KGeSb in P63mc | HISS | atomic volume 32 A^3/atom
AlB4N5 in Imm2, pressure: 12 GPa | GFN1-xTB (tight binding) | atomic volume 7 A^3/atom